Calculated properties

DFT (r2SCAN) gives Si (P63/mmc) (hexagonal-diamond structure, in shear on (0001) along [2-1-10], other stresses relaxed) a strain energy at 1.4% shear strain of 0.7 meV per atom, a strain energy at 3.5% shear strain of 4.2 meV per atom, a strain energy at 7% shear strain of 16.6 meV per atom, a strain energy at 10.5% shear strain of 37.3 meV per atom, a strain energy at 14% shear strain of 65.7 meV per atom and a strain energy at 17.5% shear strain of 101.3 meV per atom.
hybrid DFT (HSE06) gives In_Hf defect near the interface between amorphous HfO2 and the amorphous InGaZnO4 beneath it (a-HfO2 side, 5.7 Å from interface 1, site with 7 O nearest neighbors) (remark: one site in one model; a metastable level; involves a charge at which the stack's own anions bond to each other; not converged with the cell's size; this method missed its lab check) a (+1/0) charge transition level above the a-InGaZnO4 VBM of 2.36 eV, a trap depth below the conduction band of amorphous InGaZnO4, +1/0 transition of 0.27 eV, a (+1/0) charge transition level above the a-HfO2 VBM of 1.94 eV and a trap depth below the conduction band of amorphous HfO2, +1/0 transition of 3.61 eV.
G0W0@ωB97X-D3(BJ)//ωB97X-D3(BJ) predicts that gaseous Ga(vinyl) (name: vinylgallium) has a binding energy of occupied level 1, counted from the highest, with levels of like energy grouped of 8.1 eV.
TASK gives interstitial H near the interface of Hf0.5Zr0.5O2/SiO2 on Si(001) (amorphous SiO2 side, 0.7 Å from Si/SiO2 interface 1 at the upper Si(001) face, +1 charge state bonded to 2 Si, -1 state to 1 Si) (remark: one site in one model; a metastable level in HSE06; its rebonding leaves an atom further out short of a bond; its depth differs with its charge; the same calculation in HSE06 missed its lab check) a defect level (+1/0) above E_V of silicon of 0.83 eV.
TASK predicts that an O vacancy near the interface of amorphous Al2O3 on bixbyite In2O3(001) (0.1 Å into the bixbyite In2O3 from interface 2, at a site bonded to 1 Al + 2 In) (remark: one site in one model; the same calculation in HSE06 missed its lab check) has a (+2/0) charge-transition level measured from the valence-band top of bixbyite In2O3 of 2.33 eV.
r2SCAN+rVV10 predicts that the reaction O-H* + ZrCl4 → O-ZrCl3* + HCl (first ligand exchange) on hydroxylated bixbyite In2O3(111) with 3.4 bridging OH nm⁻² (calculated in a cell of 1.78 square nanometers) has a change in zero-point energy from isolated reactants to isolated products of -0.10 eV.
PBE0-D3(BJ) on r2SCAN+rVV10 geometries predicts that the reaction Al-N + H2S → Al-SH + H-N of one molecule with one Al-N bond in amorphous-phase AlN (at one 1.81 Å bond picked for a low transition state and for a low product, with the attacked Al bonded to 4 N, and the leaving N to 4 Al at angles of 86°, 109° and 126° to the bond) (remark: a learned potential made the glass; the attacked bond doesn't fully break) has a calculated supercell bandgap at the Γ point in the transition state of 4.31 eV and a calculated band gap E_g of the simulation cell (Γ point, product) of 4.26 eV.
r2SCAN+rVV10 gives the reaction Si-O + HBr → Si-Br + H-O of one molecule with one Si-O bond in amorphous-phase HfSiO4 (attack on Si with 4 O ligands, at one bond of length 1.61 Å selected for a low TS, leaving O attached to 1 Si and 1 Hf at 109° relative to the bond) (remark: a learned potential made the glass; other bonds change too; rough, as the saddle's unstable mode wasn't resolved; the attacked bond doesn't fully break; a higher saddle may lie on the way) a ZPE of the transition state minus that of the free gas and the empty glass of 0.14 eV.
binary-encounter-Bethe (BEB) theory on G0W0 levels//ωB97X-D3(BJ) predicts that gaseous GeMe2I (name: iododimethylgermanium) (remark: not checked against measurements) has a σ_ion (total, electron impact, 8 eV) of 0.00738 Å², a σ_ion (total, electron impact, 10 eV) of 0.500 Å², a σ_ion (total, electron impact, 12 eV) of 1.91 Å², a σ_ion (total, electron impact, 15 eV) of 4.24 Å², a σ_ion (total, electron impact, 20 eV) of 8.20 Å² and a σ_ion (total, electron impact, 30 eV) of 13.0 Å².
PBEsol ΔSCF on r2SCAN+rVV10 geometries predicts that a Si atom (bonded to 2 H and 2 N, and to O of the surface) of intact adsorbed SiH2(NEt2)2 on hydroxylated monoclinic HfO2(-111), with 2.3 terminal OH and 2.3 bridging OH per nm² (coverage 0.57 per nm²) (remark: not checked against measurements) has a silicon 2p3/2 core-level binding-energy shift relative to gas-phase BDEAS Si bonded to 2 H and 2 N of -0.45 eV.
PBEsol ΔSCF on r2SCAN geometries gives a defect pair of silicon-site phosphorus and a vacant silicon site (P_Si–Va_Si) in zircon-type ZrSiO4 (charge -3, atom: O with 2 Zr at 1.91 to 1.99 Å, 1.8 Å from the defect) (remark: such values missed their lab check) an O 1s core-level shift relative to the perfect crystal of -2.85 eV.
r2SCAN with half a core hole predicts that an O atom (neighbours Ga at 1.92 Å (which has 5 O), Ga at 1.94 Å (4 O), In at 2.06 Å (5 O)) in amorphous indium-gallium oxide (2:1 In:Ga) (quenched structure 5, no defects, broadening of 1 eV, energy axis shifted so the ZnO peak matches experiment) (remark: such values missed their lab check; a learned potential made the glass) has an O K-edge XANES onset energy at σ = 0.25 Mb of 531.88 eV, an O K-edge XAS intensity-weighted average energy (IWAE, 528–548 eV) of 538.74 eV, an O K-edge XAS peak position (1st of 2 peaks) of 534.7 eV and a position of the 2nd of 2 oxygen K-edge absorption peaks of 537.1 eV.